When AlCo2Cr (Fm-3m, cubic) is calculated with PBEsol, the formation enthalpy is -0.20 eV atom⁻¹.
When an atomically thin sheet of BiSbSeTe2 is calculated with PBE+D3(BJ), the calculated lowest direct bandgap is 1.057 eV.